We ran r2SCAN+rVV10 on the reaction In-O + H2 → In-H + H-O of one molecule with one In-O bond in amorphous-phase In2O3 (breaking one 2.05 Å bond picked to give a low-energy product, where the target In has 5 bonds to O and the outgoing O has 3 to In, the breaking one meeting the others at 100° and 141°) (remark: this method missed its lab check on reaction energies; a learned potential made the glass; other bonds change too; the search is unsure in glasses with a metal; reducing the cations instead may be far more favourable; the attacked bond doesn't fully break) and found that its reaction energy (from the free gas and the empty glass, negative if favourable) is -0.44 eV.
We ran r2SCAN on r2SCAN+rVV10 geometries on the reaction Nb-O + H2S → Nb-SH + H-O of one molecule with one Nb-O bond in amorphous Nb2O5 (mean over 3 typical bonds) (remark: the same calculation in r2SCAN+rVV10 missed its lab check on reaction energies; a learned potential made the glass; the search is unsure in glasses with a metal; many such bonds gave no path; at some sites the attacked bond doesn't fully break) and found that its reaction energy (from the free gas and the empty glass, negative if favourable) is 0.96 eV.